| formula | space group | case | theory | remark | result | experimental value |
|---|---|---|---|---|---|---|
| TiSeS4 | P2/m | - | PET-OMAD-S+D3(BJ) (machine-learned potential) | doubtful: it relaxed to a cell whose proportions differ from the given one's by over 8% | average volume per atom 18.2 Å³/atom | - |
| Nb2Mn4GeSi | P4/mmm | - | DFT (r2SCAN) | doubtful: it relaxed to a cell whose proportions differ from the given one's by over 8% | theoretical band gap 0.00 eV | - |
| La3Cu2Sn4 intermetallic | C2/m | -2% equibiaxial strain in (100) | PET-OMAD-S (machine-learned potential) | - | average volume per atom 25.4 Å³/atom | - |
| Cu2HgSnS2Se2 | P1 | - | PET-OMat-S (machine-learned potential) | - | polycrystalline transverse sound velocity 1.903 km s⁻¹; elastic Debye temperature θ_D 221.5 K | - |
| half-Heusler TiNiGe | F-43m | +2.4% uniaxial strain along [111] | DFT (LDA) | - | theoretical minimum direct energy gap 1.213 eV | - |
| lanthanum copper titanium sulfide La3CuTiS7 | P63 | - | DFT-PBEsol | - | average volume per atom 22.0 Å³/atom | - |
| La2PtNi | Pmc21 | - | DFT-PBEsol | - | ΔH_f -0.70 eV per atom | - |
| C10H8Br2I2Sb2Pt | P-1 | - | DFT (r2SCAN) | - | theoretical band gap 0.00 eV | - |
| Sc4ZrZn5 intermetallic | P4/mmm | - | DFT (r2SCAN) | - | electronic density of states near the Fermi level (within about 0.2 eV) 0.769 states/eV per atom; G_VRH 50.03 GPa; Young's modulus E in the Hill approximation 126.1 GPa; elastic stiffness c11 123.4 GPa; elastic stiffness c12 70.65 GPa; elastic stiffness c13 69.40 GPa | - |
| TiRh intermetallic | P4/mmm | -1.5% strain applied along the [001] axis | rSCAN | - | Fermi velocity averaged over the Fermi surface 3.465 10⁵ m/s | - |
| Ta2O5 | C2/m | +1.2% uniaxial strain along [100] | DFT (r2SCAN) | - | maximum distance from Ta to its first-shell neighbors 2.088 Å; ⟨ε_⊥⟩ 0.025 % | - |
| Ar | Im-3m | pressurized to 2 GPa | TASK | - | effective mass of electrons 0.54 m₀ | Ar (solid, Fm-3m) at ambient pressure: electron mass = 0.5 m_e (from Wannier series of Xe impurity, impurity exciton spectra) |
| hafnium zirconium vanadium nitride Hf2ZrVN4 | Pmmm | - | DFT (LDA) | - | electronic density of states near the Fermi level (within about 0.2 eV) 0.506 states/eV per atom; spin polarization near E_F 17.46 %; maximum local spin moment 0.613 μB | - |
| UPb2 | Cmmm | - | hybrid DFT (HSE06) | - | theoretical band gap 0.00 eV | - |
| YFe2Sn2 intermetallic | I4/mmm | - | DFT-PBEsol | - | net magnetization 0.98 Bohr magnetons per atom | - |
| SrAsF | Cmcm | - | TPSS | doubtful: the k-mesh, or the interpolation on it, may be too coarse | electronic density of states near the Fermi level (within about 0.2 eV) 0.135 states/eV per atom | - |
| MgCd3Se3Te | Pmm2 | +0.5% biaxial strain in the (001) plane | DFT (r2SCAN) | - | ΔE vs. the undeformed cell 0.309 meV per atom; direction-averaged in-plane stress σ_ip (positive for tension) 0.584 GPa | - |
| Y2PdMn3Al4 intermetallic | P-4m2 | - | hybrid DFT (HSE06) | - | electronic density of states near the Fermi level (within about 0.2 eV) 0.356 states/eV per atom; spin polarization near E_F 29.12 %; maximum local spin moment 4.292 μB | - |
| La2YBiO4Te2 | Amm2 | -1% uniaxial strain along [010] | DFT (r2SCAN) | - | average volume per atom 21.0 Å³/atom | - |
| Pt2ZnGa2 intermetallic | P-3m1 | - | DFT-PBEsol | without LO-TO splitting | top zone-centre optical mode 224 cm-1 | - |
| monoclinic Bi2O3 | - | - | DFT (r2SCAN) | - | reciprocal of the direction-averaged inverse hole effective mass 1.174 m₀ | - |
| C7H8O2Te | P-1 | at 2 GPa | r²SCAN+D3(BJ) | - | effective mass of electrons 1.73 m₀ | - |
| iron cobalt nitride Fe3CoN4 | P-43m | - | AM05 | - | average volume per atom 9.2 Å³/atom | - |
| Hg4Zn4Se7Te | P3m1 | - | PET-OMat-S (machine-learned potential) | - | elastic stiffness c44 14.83 GPa; ν_H 0.335; longitudinal wave speed c_L in a polycrystal 3.218 km s⁻¹; polycrystalline transverse sound velocity 1.604 km s⁻¹; elastic Debye temperature θ_D 176.9 K | - |
| Zr4Ru2NiGa intermetallic | R-3m | - | DFT-PBEsol | - | electronic density of states near the Fermi level (within about 0.2 eV) 0.797 states/eV per atom | - |
| Co3Ni3Cu intermetallic | Cm | - | GAM | - | electronic density of states near the Fermi level (within about 0.2 eV) 1.109 states/eV per atom; spin polarization near E_F -75.01 %; maximum local spin moment 1.858 μB | - |
| barium lutetium tungsten oxide Ba2LuWO6 | P4/mmm | -2% strain applied along the [100] axis | DFT (r2SCAN) | - | electronic density of states near the Fermi level (within about 0.2 eV) 0.270 states/eV per atom; ΔE vs. the undeformed cell 4.562 meV per atom; uniaxial normal stress (compression negative) -5.351 GPa | - |
| RePtS2Se2 | Cm | - | HSE06+D3(BJ) | - | theoretical band gap 0.00 eV | - |
| ZnSiSbP | I212121 | fixed ZnSiSbAs cell | hybrid DFT (HSE06) | - | theoretical minimum direct energy gap 1.079 eV | - |
| V6WFe intermetallic | Amm2 | +0.5% equibiaxial strain in (001) | hybrid DFT (HSE06) | - | electronic density of states near the Fermi level (within about 0.2 eV) 0.717 states/eV per atom; ΔE vs. the undeformed cell 0.663 meV per atom; direction-averaged in-plane stress σ_ip (positive for tension) 1.474 GPa | - |
| Al3In3P2As3Sb | Pmm2 | - | hybrid DFT (HSE06) | - | theoretical band gap 1.29 eV | - |
| strontium magnesium lanthanum oxide SrMgLa2O5 | Immm | - | hybrid DFT (HSE06) | - | theoretical minimum direct energy gap 4.468 eV | - |